Q: What does HSE06@PBE give for the (001) surface of hafnium germanate (I41/a) (7.8 Å thick layer)?
A: The E_vac − E_VBM is 8.85 eV.

Q: What does DFT (PBE) give for neutral In on the Al site (site 1 of 3) in Al3InP2Sb2 (P1) (32-atom cell, μi = μi(pure element))?
A: The defect formation enthalpy ΔHf is 0.54 eV.